First-principles data

| Compound | Symmetry | System | Theory | Result |
|---|---|---|---|---|
| Ga₂AlS₄ | R3̄m, no. 166 | treated as non-magnetic | r2SCAN+rVV10 | density 3.43 g/cm³; cohesive energy 4.10 eV/atom |
| TlLaMgTeO₆ | P4/nmm, no. 129 | - | r2SCAN+rVV10 | formation energy -2.3 eV/atom |
| Hg₄SeS₃ | Pmn2₁, no. 31 | - | r2SCAN+rVV10 | density 7.68 g/cm³; energy above competing phases 42 meV/atom; cohesive energy 2.07 eV/atom |
| HfTi₃N₂ | Amm2, no. 38 | (010) surface plane | RPA, on RPBE's structures | adsorption energy of CO in the RPA -2.12 eV |
| Li₄UO₅ | I4/m, no. 87 | - | r2SCAN+rVV10 | bulk modulus 93 GPa |
| CaPb₂WO₆ | P2₁/c, no. 14 | - | HSE | calculated least direct gap 3.07 eV |
| LiBaAlAs2 | Fddd | (013) surface | r²SCAN | ionization energy 4.1 eV |
| NiTi₁₁O₂₄ | Pmma, no. 51 | - | r2SCAN+U | volume 10 Å³/atom |
| CaNd₂Ga₂O₇ | Cc, no. 9 | - | r²SCAN | formation energy -2.9 eV/atom |
| K₆YZr₄Se₁₀ | R3̄m, no. 166 | - | r2SCAN+rVV10 | formation energy -1.6 eV/atom |
| TaCo₄Al₃ | I4/mmm, no. 139 | - | r2SCAN, from the Fermi surface | mean plasma frequency 3.36 eV |
| TiW2O6 | P21/c | (021) surface | r²SCAN | ionization energy 4.9 eV |